Computed values

We ran r2SCAN with spin–orbit coupling on W2MoSe4S2 (space group P3m1) (remark: The undoped crystal's own electrons and holes change the coefficient by 10 μV/K or more up to 10¹⁸ per cm³ at 600 K and up to 10¹⁹ at 900 K, and the second set's often at heavier doping and lower temperature too. Those values, of which some even have their sign reversed, hang on the gap, and on giving electrons and holes the same relaxation time. r2SCAN usually makes a gap too narrow. HSE06 gives these bands a gap of 0.84 eV) and found that its σc/τ (undoped, 300 K) is 5.4e-08 ×10¹⁸ per Ω m s and its σc/τ (undoped, 600 K) is 0.00014 ×10¹⁸ per Ω m s. When AgCu2SbSe4 (space group I-42m, tetragonal) is calculated with HSE06 with spin–orbit coupling, the intrinsic electrical conductivity in the a direction divided by the relaxation time at 300 K is 0.0048 ×10¹⁸ per Ω m s, the intrinsic electrical conductivity in the a direction divided by the relaxation time at 600 K is 0.18 ×10¹⁸ per Ω m s, the intrinsic electrical conductivity in the a direction divided by the relaxation time at 900 K is 0.76 ×10¹⁸ per Ω m s, the σc/τ (undoped, 300 K) is 0.0060 ×10¹⁸ per Ω m s, the σc/τ (undoped, 600 K) is 0.21 ×10¹⁸ per Ω m s and the σc/τ (undoped, 900 K) is 0.83 ×10¹⁸ per Ω m s. When BaSr2Te3 (space group P-3m1, trigonal) is calculated with HSE06 with spin–orbit coupling, the intrinsic electrical conductivity in the a direction divided by the relaxation time at 900 K is 2.4e-05 ×10¹⁸ per Ω m s and the σc/τ (undoped, 900 K) is 2.3e-05 ×10¹⁸ per Ω m s. We ran HSE06 with spin–orbit coupling on ZnAl4As4Se (space group R3m, rhombohedral) and found that its relaxation-time-normalized electrical conductivity of the undoped crystal at 900 K is 2e-05 ×10¹⁸ per Ω m s.